First-principles data

When MoCl5 adsorbed on a full inhibitor layer of tris(dimethylamino)(methyl)silane (bound by SiMe(NMe2)3 + H* → SiC5H15N2* + C2H7N; 1.4 per nm²) on amorphous SiO2 with 4.1 OH/nm² (simulation cell cross-section 1.45 nm²) is calculated with transition-state theory on rev-vdW-DF2//r2SCAN+rVV10 (remark: not checked against measurements; one patch of a glass that a learned potential made; the adsorbed precursor is ionized, so this holds only at about one per cell; the slab has a lower form; with estimated vibrations), the k_B T² d ln k_des/dT for molecular desorption at 400 °C is 0.57 eV, the log10(k_des/s⁻¹) for molecular desorption at 250 °C is 11.1, the log10(k_des/s⁻¹) for molecular desorption at 400 °C is 12.3 and the log10(k_des/s⁻¹) for molecular desorption at 550 °C is 13.1.